## melt-quenched amorphous InGaZnO4 (quench rate 3 K/ps), O atom (bonded to 2 In and 2 Zn; 3.05 Å from the defect) at an O vacancy holding one H (charge +1; as H on metal; the missing O was bonded to 2 In and 1 Ga; nearest metals Ga at 1.8 Å, In at 2.0 Å, In at 2.4 Å, Zn at 3.2 Å and Zn at 3.3 Å)
r²SCAN results
remark: not checked against measurements; a learned potential made the glass; without the cell's charged background, about 0.2 eV higher per unit of positive charge; with the core hole its sign may differ
O 1s XPS binding energy shift (initial-state approximation) referenced to the mean of all O sites in the defect-free film: 0.45 eV
O 1s binding energy shift without final-state effects, relative to the same atom in the absence of the defect: 0.09 eV